With r²SCAN+rVV10, we obtain for a (211)-oriented Ga2Se2Te surface (I41md) (remark: may be polar) a surface energy σ of 0.62 J/m2. Calculations on Ba4Rh (Cmmm) with r²SCAN+rVV10 yield a compression modulus of 11 GPa.